First-principles data

r²SCAN predicts that Y2Pt6Si (space group C2/m) has an avg. Bader vol. (Y) of 13.7 Å³, an avg. Bader vol. (Pt) of 20.6 Å³ and an avg. Bader vol. (Si) of 8.2 Å³.
r²SCAN predicts that Y2Au3InAl4 (space group P-4m2) has an avg. Bader vol. (Y) of 16.9 Å³, an avg. Bader vol. (Au) of 34.1 Å³, an avg. Bader vol. (In) of 24.9 Å³ and an avg. Bader vol. (Al) of 9.7 Å³.
r²SCAN predicts that NbAs2 (space group C2/m) has an avg. Bader vol. (Nb) of 13.7 Å³ and an avg. Bader vol. (As) of 20.5 Å³.
r²SCAN gives Mg2NiP (space group Amm2) an avg. Bader vol. (Mg) of 6.3 Å³, an avg. Bader vol. (Ni) of 24.8 Å³ and an avg. Bader vol. (P) of 27.0 Å³.